1. clean NiSi(010) slab (Miller indices referred to the Pnma cell with b shortest), intact adsorbed SiH2, coverage 0.89 per nm²: r²SCAN on r²SCAN+rVV10 geometries (remark: the thin slab distorts; the surface is metastable, as it has a lower form; at best metastable, as a reacted form is lower; a bond of the surface opens) work function with the adsorbate 4.86 eV